{"formula": "NaBeBO3", "sg": "P-1", "xc": "AFQMC on cohesion (against r2SCAN)", "correction by AFQMC to the cohesive energy [eV per atom]": -0.06}
{"formula": "rhombohedral KAsF6", "sg": "R-3", "xc": "AFQMC on cohesion (against r2SCAN)", "correction by AFQMC to the cohesive energy [eV per atom]": -0.02}